crystal	case	functional	Ge charge in Knizia's intrinsic atomic orbital scheme [e]	q_IAO(H2PO4 ligand) [e]	OH ligand charge (IAO) [e]	net charge on the water ligand from IAO population analysis [e]	IAO charge on the most positive H [e]
[Ge(H2PO4)(OH)(H2O)] dissolved in water	trigonal pyramidal, singlet, ligand bound by 1 phosphoryl O, protonated at phosphoryl O ×2; ligand, in any protonation state: phosphate	ωB97M-V/SMD//B3LYP-D4 with no outer waters	0.94	-0.64	-0.45	0.14	0.444